We ran r²SCAN on Si on Al's site next to Zn on Al's site in wurtzite AlN in P63mc (charge 0) and found that its net Bader charge of one nitrogen atom located 3.2 Å from the centre of the defect is -2.40 e, its net Bader charge of one nitrogen atom located 3.4 Å from the centre of the defect is -2.25 e, its avg. Bader charge (2 Al sites, 3.4 Å from defect center) is 2.42 e and its avg. Bader charge (4 Al sites, 4.1 Å from defect center) is 2.41 e.
When an interstitial nitrogen atom adjacent to an interstitial nitrogen atom in 4H-SiC (4H polytype, charge -2, on the C site with 4 Si at 1.88 to 1.90 Å, atom: N with 1 C at 1.44 Å and 3 Si at 1.81 to 1.85 Å, part of the defect) is calculated with r²SCAN, the ground-state partial charge on nitrogen from Bader analysis is -1.93 e.
We ran r²SCAN on a silicon atom occupying an aluminum lattice site adjacent to a nitrogen atom occupying an oxygen lattice site in sapphire (Al₂O₃) (charge -2, atom: N with 1 Si at 1.69 Å and 3 Al at 1.88 to 1.96 Å, part of the defect) and found that its ground-state partial charge on nitrogen from Bader analysis is -2.32 e.
We ran r2SCAN on r2SCAN+rVV10 geometries on an N atom (bonded to 2 H and C, and to Hf of the surface; donating an H bond to O) of intact adsorbed MeNH2 on hydroxylated monoclinic HfO₂(1̄11) surface (2.3 terminal OH/nm², 2.3 bridging OH/nm²) (at a coverage of 0.76/nm²) and found that its Bader effective charge of nitrogen in the ground state is -1.27 e, its Bader atomic charge q(N) in the core-hole final state, hole charge counted is -1.28 e and its Bader electron gain ΔN of the adsorbate in response to core ionization (overestimates the transferred charge) is 0.19.
When a surface N atom (bonded to 5 Ti, and to C of the adsorbate; level with the adsorbate-free surface's top heavy atom) beside intact adsorbed COS on bare TiN(100) (coverage 0.86 per nm²) is calculated with r2SCAN on r2SCAN+rVV10 geometries, the Bader effective charge of nitrogen in the ground state is -1.65 e and the Bader atomic charge q(N) in the core-hole final state, hole charge counted is -1.42 e.
When an N atom (bonded to 6 Ti at 2.06 to 2.13 Å; 3.0 Å from the defect's centre; 1.2 Å into the electrode from the electrode's outer plane that the polarization points towards) at O on N's site (1.2 Å into the electrode from the electrode's outer plane that the polarization points towards) in a stack of orthorhombic Hf0.5Zr0.5O2 between TiN(111) electrodes is calculated with r²SCAN (remark: one small model of the interface; the stack's own moments are left out), the Bader atomic charge Q_B(N) in the electronic ground state is -1.88 e.
When a nitrogen-on-boron antisite defect adjacent to a beryllium atom occupying a boron lattice site in h-BN in P6₃/mmc (at the measured lattice, charge +1, atom: N with 3 N at 1.30 to 1.37 Å, part of the defect) is calculated with r²SCAN, the ground-state partial charge on nitrogen from Bader analysis is 0.07 e.
We ran r2SCAN on r2SCAN+rVV10 geometries on an N atom (in a molecule with no bond to the surface; bonded to 2 C and Ta; N-C 1.45 Å, N-Ta 1.97 Å) of intact adsorbed Ta(NMe2)5 on pristine NiAl(110) (at a coverage of 1.08/nm²) (remark: the hole is probably overscreened in this small cell; a charge-transfer final state, so the main line may lie higher) and found that its Bader atomic charge q(N) in the core-hole final state, hole charge counted is -1.20 e and its Bader electron gain ΔN of the adsorbate in response to core ionization (overestimates the transferred charge) is 0.48.
When an N atom (in C2H6N; bonded to 2 C, and to Si of the surface) of reacted ZrCp(NMe2)3 (split into C9H17FN2Zr (with F from the slab, on F) and C2H6N (on Si)) on Si(100)-(2×1) with two F atoms per dimer, one at each end (at a coverage of 0.85/nm²) is calculated with r2SCAN on r2SCAN+rVV10 geometries (remark: other products may be lower), the Bader effective charge of nitrogen in the ground state is -1.57 e, the Bader atomic charge q(N) in the core-hole final state, hole charge counted is -1.35 e and the Bader electron gain ΔN of the adsorbate in response to core ionization (overestimates the transferred charge) is 0.23.
When an N atom (bonded to 2 C and Zr, and to Si of the surface) of intact adsorbed Zr(NMe2)4 on F-terminated α-cristobalite SiO₂(101) (4.9 F/nm²) (at a coverage of 0.61/nm²) is calculated with r2SCAN on r2SCAN+rVV10 geometries (remark: at best metastable, as a reacted form is lower), the Bader effective charge of nitrogen in the ground state is -1.47 e, the Bader atomic charge q(N) in the core-hole final state, hole charge counted is -1.31 e and the Bader electron gain ΔN of the adsorbate in response to core ionization (overestimates the transferred charge) is 0.15.
We ran r²SCAN on an interstitial hydrogen atom adjacent to an indium atom occupying a gallium lattice site in GaN (charge +1, atom: N with 1 H at 1.03 Å, 3 Ga at 2.04 to 2.05 Å and 1 In at 2.23 Å, 1.0 Å from the defect) and found that its ground-state partial charge on nitrogen from Bader analysis is -1.60 e and its Bader charge difference Δq of N (defective minus pristine crystal) is 0.01 e.
When an N atom (bonded to N, and to 3 Co of the surface) of intact adsorbed N2O on bare Co(0001) (coverage 1.19 per nm²) is calculated with r2SCAN on r2SCAN+rVV10 geometries (remark: at best metastable, as a reacted form is lower), the Bader effective charge of nitrogen in the ground state is -0.66 e, the Bader atomic charge q(N) in the core-hole final state, hole charge counted is -0.82 e and the Bader electron gain ΔN of the adsorbate in response to core ionization (overestimates the transferred charge) is 0.89.
When an N atom (bonded to 2 C and Hf) of intact adsorbed HfCp(NMe2)3 on bare NiSi(010), in the setting Pnma, whose b is the shortest axis (coverage 0.44 per nm²) is calculated with r2SCAN on r2SCAN+rVV10 geometries (remark: the thin slab distorts; the surface is metastable, as it has a lower form), the Bader effective charge of nitrogen in the ground state is -1.29 e, the Bader atomic charge q(N) in the core-hole final state, hole charge counted is -1.20 e and the Bader electron gain ΔN of the adsorbate in response to core ionization (overestimates the transferred charge) is 0.47.
When N migration by the interstitial mechanism in NbC in Fm-3m (at the highest saddle for diffusion in three dimensions, N next to 4 C and 4 Nb) is calculated with r²SCAN, the net Bader charge of nitrogen is -1.24 e and the Bader atomic volume of nitrogen is 7.6 Å³.